First-principles data

Na2MgSiSe4 (C2); r2SCAN meta-GGA; splitting between the lowest and next conduction bands at the conduction band minimum 1.08 eV; smallest separation ΔE_min to the next band for near-edge hole states 0.05 eV; minimum eigenvalue of the hole effective-mass tensor 1.36 m₀; maximum eigenvalue of the hole effective-mass tensor 6.25 m₀; energy separation between the VBM and the opposite-spin valence band edge 0.00 eV; separation ΔE between the top valence band and the next lower band at the hole band edge 0.16 eV
ScGeAsO6 (P312); r2SCAN+rVV10; splitting between the lowest and next conduction bands at the conduction band minimum 0.53 eV; smallest separation ΔE_min to the next band for near-edge hole states 0.00 eV; minimum eigenvalue of the hole effective-mass tensor 1.36 m₀; maximum eigenvalue of the hole effective-mass tensor 6.35 m₀; energy separation between the VBM and the opposite-spin valence band edge 0.00 eV; separation ΔE between the top valence band and the next lower band at the hole band edge 0.34 eV
Cs3K(TeO3)2 (P-1); r2SCAN+rVV10; splitting between the lowest and next conduction bands at the conduction band minimum 0.31 eV; smallest separation ΔE_min to the next band for near-edge hole states 0.09 eV; minimum eigenvalue of the hole effective-mass tensor 1.95 m₀; energy separation between the VBM and the opposite-spin valence band edge 0.00 eV; separation ΔE between the top valence band and the next lower band at the hole band edge 0.24 eV
CaO (calcium oxide) (P6_3/mmc); r2SCAN meta-GGA; splitting between the lowest and next conduction bands at the conduction band minimum 3.18 eV; smallest separation ΔE_min to the next band for near-edge hole states 0.87 eV; minimum eigenvalue of the hole effective-mass tensor 0.41 m₀; maximum eigenvalue of the hole effective-mass tensor 3.11 m₀; energy separation between the VBM and the opposite-spin valence band edge 0.00 eV; separation ΔE between the top valence band and the next lower band at the hole band edge 1.09 eV
GaCl2F (P63/m); r2SCAN meta-GGA; splitting between the lowest and next conduction bands at the conduction band minimum 0.68 eV; smallest separation ΔE_min to the next band for near-edge hole states 0.00 eV; minimum eigenvalue of the hole effective-mass tensor 10.01 m₀; maximum eigenvalue of the hole effective-mass tensor 19.36 m₀; energy separation between the VBM and the opposite-spin valence band edge 0.00 eV; separation ΔE between the top valence band and the next lower band at the hole band edge 0.00 eV
LiCuAl2S4 (lithium copper aluminum sulfide) (I-4); r2SCAN meta-GGA; splitting between the lowest and next conduction bands at the conduction band minimum 0.34 eV; smallest separation ΔE_min to the next band for near-edge hole states 0.00 eV; minimum eigenvalue of the hole effective-mass tensor 4.99 m₀; maximum eigenvalue of the hole effective-mass tensor 8.91 m₀; energy separation between the VBM and the opposite-spin valence band edge 0.00 eV; separation ΔE between the top valence band and the next lower band at the hole band edge 0.08 eV
Pb4Zr3TiO12 (I4mm); r2SCAN+rVV10; splitting between the lowest and next conduction bands at the conduction band minimum 0.41 eV; smallest separation ΔE_min to the next band for near-edge hole states 0.00 eV; minimum eigenvalue of the hole effective-mass tensor 0.51 m₀; maximum eigenvalue of the hole effective-mass tensor 1.18 m₀; energy separation between the VBM and the opposite-spin valence band edge 0.00 eV; separation ΔE between the top valence band and the next lower band at the hole band edge 0.00 eV
CsKAgNbS4 (C2/c); r2SCAN+rVV10; splitting between the lowest and next conduction bands at the conduction band minimum 0.07 eV; smallest separation ΔE_min to the next band for near-edge hole states 0.00 eV; minimum eigenvalue of the hole effective-mass tensor 0.88 m₀; maximum eigenvalue of the hole effective-mass tensor 42.57 m₀; energy separation between the VBM and the opposite-spin valence band edge 0.00 eV; separation ΔE between the top valence band and the next lower band at the hole band edge 0.13 eV
Sr4BiO7 (strontium bismuth oxide) (P2_1); r2SCAN+rVV10; splitting between the lowest and next conduction bands at the conduction band minimum 0.21 eV; smallest separation ΔE_min to the next band for near-edge hole states 0.00 eV; minimum eigenvalue of the hole effective-mass tensor 2.97 m₀; maximum eigenvalue of the hole effective-mass tensor 13.45 m₀; energy separation between the VBM and the opposite-spin valence band edge 0.05 eV; separation ΔE between the top valence band and the next lower band at the hole band edge 0.06 eV
Rb3K(TeO3)2 (P-3); r2SCAN+rVV10; splitting between the lowest and next conduction bands at the conduction band minimum 1.13 eV; smallest separation ΔE_min to the next band for near-edge hole states 0.18 eV; minimum eigenvalue of the hole effective-mass tensor 1.35 m₀; maximum eigenvalue of the hole effective-mass tensor 4.65 m₀; energy separation between the VBM and the opposite-spin valence band edge 0.00 eV; separation ΔE between the top valence band and the next lower band at the hole band edge 0.40 eV
K2TeO3 (P-3); r2SCAN+rVV10; splitting between the lowest and next conduction bands at the conduction band minimum 1.18 eV; smallest separation ΔE_min to the next band for near-edge hole states 0.29 eV; minimum eigenvalue of the hole effective-mass tensor 1.55 m₀; maximum eigenvalue of the hole effective-mass tensor 5.02 m₀; energy separation between the VBM and the opposite-spin valence band edge 0.00 eV; separation ΔE between the top valence band and the next lower band at the hole band edge 0.45 eV
YSnF7 (yttrium tin fluoride) (P2_1); r2SCAN meta-GGA; splitting between the lowest and next conduction bands at the conduction band minimum 0.97 eV; smallest separation ΔE_min to the next band for near-edge hole states 0.00 eV; minimum eigenvalue of the hole effective-mass tensor 8.73 m₀; energy separation between the VBM and the opposite-spin valence band edge 0.00 eV; separation ΔE between the top valence band and the next lower band at the hole band edge 0.12 eV